DFT results

| Crystal | Symmetry | Case | Functional | Remark | Result |
|---|---|---|---|---|---|
| monoclinic Ga$_{2}$O$_{3}$ | - | Fe–Ca complex (FeGa–CaGa), charge -1, spin 5/2, on the Ga site with 6 O at a mean 2.00 Å and the Ga site with 6 O at a mean 2.00 Å, about C1 symmetry, nucleus: O with 1 Ga at 1.80 Å, 1 Fe at 1.88 Å and 1 Ca at 2.21 Å, 1.88 Å from the atom with the most spin | PBEsol on HSE06 geometries | - | isotropic hyperfine interaction with the oxygen-17 nucleus -14.9 MHz; uniaxial hyperfine constant b of the oxygen-17 nucleus (A∥ = a + 2b) -1.31 MHz; eQV_zz/h at the ¹⁷O nucleus -4.06 MHz; spin density integrated over the atom's Voronoi cell 0.245 electrons |
| inward diffusion of N at the Co/Si-terminated CoSi(100) surface | - | the most weakly bound atom of an adsorbed layer of 5.1 N atoms/nm² (4 per cell), with the others left on the surface, from its most stable site on the surface to that up to 2.15 Å deep | rev-vdW-DF2 | not checked against measurements; metastable, as a structure with two adatoms bonded lies lower; the saddle leads to a state with a displaced host atom | overall electronic energy barrier (w/o ZPVE) 0.66 eV; zero-point energy correction to the barrier -0.03 eV; pre-exp. factor (300 °C) 8.9e+12 s⁻¹ |
| Co | Fm-3m | Ti-Ti pair (Ti on Co's site), 108-site supercell | r²SCAN | - | distance between the two titanium atoms in the most energetically favorable arrangement found 3.44 angstrom |
| amorphous Ga-Zn-O with Ga:Zn = 1:1 | - | Zn atom (bonded to 4 O at 1.86 to 2.12 Å), pristine structure from quench run 4 | r²SCAN | such values missed their lab check; a learned potential made the glass | ⁶⁷Zn NMR quadrupolar coupling parameter C_Q -27.6 MHz; electric field gradient asymmetry parameter 0.84 |
| diamond cubic Si | - | Pt–B complex (PtSi–BSi), lowest-energy structure taken separately for each charge | HSE | - | donor level (+/0) above E$_{v}$ 0.29 eV; pressure coefficient of ε(+1/0) − E$_{V}$ -9 meV/GPa; pressure coefficient of the energy separation from the (+1/0) level up to the CBM -9 meV/GPa |
| Ir(111) with fcc-site O at one-quarter-monolayer coverage in a (2×2) arrangement | - | band of the Pt-C stretch of CH3 bonded to Pt (2 modes per cell) at the reacting site after the step Pt(MeCp)Me3 → C9H15Pt* + H* (Pt(MeCp)Me3 dissociates at a C-H bond of the ring's methyl), lateral cell size 1.0 nm² | GGA-PBEsol | not checked against measurements; the product may have lower forms | absolute IR intensity A per cell (E-field perpendicular to the surface) 6.4 km/mol |
| bare Cu(111) | - | one impact of a neutral 50 eV Ar atom, incident at 75° from the normal, on a line that passes 1.68 Å from Cu at the top and 0.98 Å from Cu at the top, slab at 0 K, depths below the host's highest atom, negative above it | r²SCAN molecular dynamics | one trajectory, not a mean | projectile depth after 0.8 fs -3.97 angstrom; projectile depth after 5 fs -3.80 angstrom; projectile depth after 9.2 fs -3.64 angstrom; projectile depth after 13.4 fs -3.47 angstrom; projectile depth after 17.6 fs -3.30 angstrom; projectile depth after 21.8 fs -3.13 angstrom |
| hydroxylated rutile SnO2(110), with 4.7 terminal OH and 4.7 bridging OH per nm² | - | reaction O-H* + O-Sn(iPr)(NMe2)2* → (O)2Sn(iPr)(NMe2)* + HNMe2 (later ligand exchange; following O-H* + Sn(iPr)(NMe2)3 → O-Sn(iPr)(NMe2)2* + HNMe2; the grafted Sn is bonded to one O of the surface), 1.29 nm² cell | r²SCAN+rVV10 | not checked against measurements; sensitive to the slab's thickness | reaction energy including product desorption 0.25 eV; ΔE$_{r}$ to the adsorbed product state, prior to desorption -0.71 eV; desorption energy of the gaseous product 0.96 eV |
| amorphous InGaZnO4 (cooled at 3 K/ps) | - | O atom (bonded to 3 In and 1 Zn; 2.66 Å from the defect) at an O vacancy with one H 4.4 Å away (charge +1; as H on metal; the missing O was bonded to 2 Ga and 1 Zn; the metals nearest to the vacant site are Ga at 1.8 Å, Ga at 2.0 Å, Zn at 2.7 Å, Zn at 2.9 Å and Zn at 3.2 Å) | r²SCAN | not checked against measurements; a learned potential made the glass; without the cell's charged background, about 0.2 eV higher per unit of positive charge; with the core hole its sign may differ | initial-state O 1s core-level binding energy shift relative to the O average in the defect-free film -0.12 eV; initial-state O 1s core-level shift (CLS) from the same atom's binding energy in the pristine structure -0.25 eV |
| interstitial Ge in amorphous Zr$_{2}$Al$_{2}$O$_{7}$ | - | charge state q = +2, electron chemical potential at midgap, average over the cells' most stable sites | HSE06 on r²SCAN geometries | not checked against measurements; a learned potential made the glass | solution energy relative to a free germanium atom -2.95 eV |
| reaction in water from reactants Si(OH)(CH$_{3}$)(OSiH$_{3}$)$_{2}$ and H$_{3}$PO$_{4}$ to products CH$_{4}$ and Si(OH)(OSiH$_{3}$)$_{2}$(OP(O)(OH)$_{2}$) | - | 1 M in pure H2O, no dissociation, no explicit solvent waters | ωB97M-V/SMD//B3LYP-D4 | checked against only a few measurements | reaction Gibbs energy Δ$_{r}$G at 25 °C -92.2 kJ/mol; electronic reaction energy -106.0 kJ/mol |
| a single Ru adatom at an A step (with a square microfacet), with Si in every third site of its edge, of Ru(0001) | - | - | transition-state theory on RPBE with PBEsol's prefactor | the same calculation in r2SCAN+rVV10 missed its lab check on barriers; functionals disagree on its spin; the added element's arrangement is assumed | hop frequency per pathway along the bottom of the step at 25 °C 1.6e-06 s⁻¹; hop frequency per pathway along the bottom of the step at 100 °C 0.0088 s⁻¹; hop frequency per pathway along the bottom of the step at 250 °C 160 s⁻¹; hop frequency per pathway along the bottom of the step at 400 °C 38000 s⁻¹ |
| MgO | Fm$\bar{3}$m | substitutional Os impurity at the Mg site (OsMg), charge +2, spin 1, about D4h symmetry, nucleus: O with 1 Os at 1.98 Å and 5 Mg at 2.17 to 2.30 Å, 1.98 Å from the atom with the most spin, mean of 2 alike | HSE | - | site-projected net spin of p character (PAW sphere) 0.096 electrons |
| antimony solute at the Σ3[1$\bar{1}$0](112) symmetrical tilt grain boundary in body-centered cubic molybdenum | - | segregation site: most compressed Mo, boundary area per solute atom = 0.73 nm² | r²SCAN | this method missed its lab check | energy change on moving the solute from a substitutional site in bulk Mo to the segregation site -0.03 eV |
| bare GeO$_{2}$(110) in the rutile structure | - | ordered monolayer of the sulfonic acid C18H38O3S (R-SO3H → RSO3* + H*, R = octadecyl, H* on a surface anion), molecular coverage 2.8 nm⁻², 1 per periodic cell | optB88-vdW on rev-vdW-DF2 geometries | not checked against measurements; sensitive to the slab's thickness | monolayer formation energy per molecule from the uncoated substrate and the vapor (negative values favorable) -4.38 eV |
| amorphous In-Zn oxide (In:Zn = 5:1) | - | In atom (neighbours O at 2.01, 2.07, 2.08 and 2.13 Å; nearest metal In at 3.42 Å; 2.41 Å from the defect) at an O vacancy (charge +2; the missing O was bonded to 4 In; nearest metals In at 2.4 Å, In at 2.4 Å, In at 2.6 Å, In at 2.7 Å and In at 3.6 Å) | r²SCAN ΔSCF | not checked against measurements; a learned potential made the glass; without the cell's charged background, about 0.2 eV higher per unit of positive charge | XPS chemical shift ΔE$_{b}$ of the In 3d level relative to its mean in the defect-free film 0.42 eV |